| Formula | Symmetry | Method | Result |
|---|---|---|---|
| Bi2Cs2O5 | No. 1 | MACE-MPA-0 (machine-learned potential) | volume 24.3 Å³/atom |
| BiO8SbV2 | No. 3 | AK13 | average high-frequency dielectric constant 4.148; static refractive index n(0) averaged over directions 2.037 |